HgS (space group R3m) (with the lattice vectors of CdS) was studied in PET-OMat-S (machine-learned potential), where its incompressibility equals 58 GPa. As measured, unstrained HgS (cinnabar, P3121) has a bulk modulus of 19.4 GPa (diamond-anvil powder XRD).
L12 PtCo3 was studied in PET-OMat-S (machine-learned potential), where its incompressibility equals 118 GPa.
Within SevenNet-l3i5 (machine-learned potential), Co2Fe5Pd3 (space group P2/m) is found to have an incompressibility of 147 GPa.
Ca2Al2Se5 (space group P-3m1) was studied in HSE06+D3, where its incompressibility equals 30 GPa.
FrRbMnF5 (space group Pmmm) was studied in DFT-r2SCAN, where its incompressibility equals 24 GPa.
Within MACE-MPA-0 (machine-learned potential), LaScGeN2O2 (space group P3m1) (remark: doubtful: the cell is unstable against strain in DFT) is found to have an incompressibility of 120 GPa.
Within HSE06+D3(BJ), C23H11F5Te2S2 (space group P-1) is found to have an incompressibility of 10 GPa.
MgPb3S4 (space group R-3m) was studied in SevenNet-l3i5 (machine-learned potential), where its incompressibility equals 58 GPa.
Within MACE-MPA-0 (machine-learned potential), Ti2Cr2CN3 (space group Cmm2) is found to have an incompressibility of 233 GPa.
Within rVV10, Sn2CdO2I2 (space group C2/m) (with the lattice vectors of Pb2CdO2I2) is found to have an incompressibility of 25 GPa.
SnTiVN4 (space group Cmc21) was studied in PET-OMat-S (machine-learned potential), where its incompressibility equals 179 GPa.
Within DFT-PBEsol, ordered ScSb0.5As0.5 (space group R-3m) is found to have an incompressibility of 82 GPa.